When $\mathrm{Cr_{i}}$ in α-TeO$_2$ is calculated with HSE (remark: this charge state isn't settled), the shortest Cr–O separation, defect charge +4 is 1.68 Å, the shortest Cr–O separation, defect charge +3 is 1.88 Å, the shortest Cr–O separation, defect charge +2 is 1.94 Å, the shortest Cr–O separation, defect charge -1 is 1.88 Å and the shortest Cr–O separation, defect charge -2 is 1.92 Å.